DFT results

substitutional tantalum on an iridium site in a-Ir45Ta55, arithmetic mean over sites; PBEsol on r2SCAN geometries (remark: not checked against measurements; a learned potential made the glass; only 1 site gave a value; sites were chosen for an easy hop of the host's atom); binding energy to a neighboring Ir vacancy (positive = attractive) -0.19 eV